| Crystal | Symmetry | Case | Theory | Remark | Result |
|---|---|---|---|---|---|
| AlGa₇N₈ | Cm | -1.5% strain along the [010] axis, no transverse cell relaxation | LDA | - | hole conductivity effective mass (directional harmonic mean) 0.462 m0 |
| SnS2 | Fd-3m | +1.6% uniaxial strain along [111] | PBEsol | - | hole conductivity effective mass (directional harmonic mean) 0.818 m0; strain energy Es 1.406 meV per atom; σ_uniaxial (tensile > 0) 1.278 GPa |
| geikielite (MgO₃Ti) | - | - | PBE | doubtful | hole conductivity effective mass (directional harmonic mean) 2.499 m0 |
| BiKLi₆O₆ | R-3m | +1.5% strain along the [1-100] axis, no transverse cell relaxation | GLLB-SC | doubtful | hole conductivity effective mass (directional harmonic mean) 1.677 m0 |
| O₄TaY | Cmmm | - | PBE | - | hole conductivity effective mass (directional harmonic mean) 2.306 m0 |
| Br₆Cs₂Sn | Fm-3m | fixed Cs₂SnI₆ cell | PBE | doubtful | hole conductivity effective mass (directional harmonic mean) 2.648 m0 |
| O₄PaY | I4₁/amd | biaxial ε∥ = +1.5%, (001) plane | r2SCAN | - | hole conductivity effective mass (directional harmonic mean) 1.113 m0; strain energy Es 7.941 meV per atom; half-trace of the in-plane stress tensor (compression negative) 6.456 GPa |
| SnS | - | sheet | PBEsol | - | hole conductivity effective mass (directional harmonic mean) 0.158 m0 |
| PtTe₂ | - | ultrathin sheet, uniaxial ε = +0.75% along the shortest lattice translation | r2SCAN | - | hole conductivity effective mass (directional harmonic mean) 0.475 m0; strain energy Es 0.348 meV per atom; uniaxial stress (tension positive) 0.520 N/m |
| tetragonal BiBrO | - | - | rev-vdW-DF2 | - | hole conductivity effective mass (directional harmonic mean) 1.065 m0 |
| S₅Se₃W₄ | Pm | biaxial ε∥ = +3%, (001) plane | GFN1-xTB (tight binding) | doubtful: it relaxed to a cell whose proportions differ from the given one's by over 8% | hole conductivity effective mass (directional harmonic mean) 0.599 m0; strain energy Es 20.90 meV per atom; half-trace of the in-plane stress tensor (compression negative) 6.014 GPa |
| Al₂BrCl₅CsRb | Imm2 | - | PBEsol | doubtful | hole conductivity effective mass (directional harmonic mean) 0.792 m0 |
| NaLaZr2O6 | P4/mmm | - | PBEsol | doubtful | hole conductivity effective mass (directional harmonic mean) 1.414 m0 |
| Ca₃Mn₂O₇ | Cmcm | -3.6% strain along the [001] axis, no transverse cell relaxation | PBE | - | hole conductivity effective mass (directional harmonic mean) 2.224 m0; maximum site-projected spin moment 2.360 Bohr magnetons; strain energy Es 12.88 meV per atom; σ_uniaxial (tensile > 0) -10.40 GPa |
| CdHgI₄ | P-4m2 | - | LDA | - | hole conductivity effective mass (directional harmonic mean) 0.498 m0 |
| Li₈OSe₃ | Pm-3m | - | RPBE | doubtful | hole conductivity effective mass (directional harmonic mean) 0.680 m0 |
| HfO₆Sr₂Ti | Amm2 | - | PBE | doubtful | hole conductivity effective mass (directional harmonic mean) 1.314 m0 |
| B₃Cd₄O₁₀Sb | Cm | biaxial ε∥ = -3%, (010) plane | LDA | - | hole conductivity effective mass (directional harmonic mean) 2.675 m0 |
| InS | - | ultrathin sheet | rSCAN | - | hole conductivity effective mass (directional harmonic mean) 0.540 m0 |
| S₃SeZr₂ | - | ultrathin sheet | r2SCAN | doubtful | hole conductivity effective mass (directional harmonic mean) 1.236 m0 |
| β-NaFeO2-type GeN₂Zn | - | biaxial ε∥ = +3%, (001) plane | PBEsol | - | hole conductivity effective mass (directional harmonic mean) 0.379 m0; strain energy Es 22.81 meV per atom; half-trace of the in-plane stress tensor (compression negative) 10.60 GPa |
| Br₂Ca₂O | Cmmm | - | PBE | - | hole conductivity effective mass (directional harmonic mean) 1.082 m0 |
| CN₈Si₅ | I-4 | -1.5% strain along the [001] axis, no transverse cell relaxation | LDA | doubtful | hole conductivity effective mass (directional harmonic mean) 1.465 m0 |
| Be₄Se₃Te | P-43m | - | r2SCAN | - | hole conductivity effective mass (directional harmonic mean) 0.341 m0 |
| LiNaS₂ | P6₃/mmc | +2.25% equibiaxial strain in (0001), other strain components zero | r2SCAN | - | hole conductivity effective mass (directional harmonic mean) 0.861 m0; strain energy Es 5.275 meV per atom; half-trace of the in-plane stress tensor (compression negative) 1.862 GPa |
| Cs₄HfI₁₂Sn | R-3m | - | MS2 | - | hole conductivity effective mass (directional harmonic mean) 1.085 m0 |
| In₂N₅Sc₂Y | Immm | biaxial ε∥ = +2%, (100) plane | PBE | - | hole conductivity effective mass (directional harmonic mean) 0.443 m0 |
| BaO₆PbZr₂ | Pmm2 | biaxial ε∥ = -1.5%, (001) plane | rSCAN | doubtful | hole conductivity effective mass (directional harmonic mean) 1.918 m0 |
| HfO₈Si₂Zr | C2/m | - | r2SCAN+D3(BJ) | doubtful | hole conductivity effective mass (directional harmonic mean) 2.553 m0 |
| LaBiSc2O6 | P4/mmm | - | PBEsol | doubtful | hole conductivity effective mass (directional harmonic mean) 0.973 m0 |
| Ba2PbHfO6 | P4/mmm | - | r2SCAN | doubtful | hole conductivity effective mass (directional harmonic mean) 1.240 m0 |
| SrSnBr4 | P4/nmm | at 3 GPa | optB88-vdW | - | hole conductivity effective mass (directional harmonic mean) 0.900 m0 |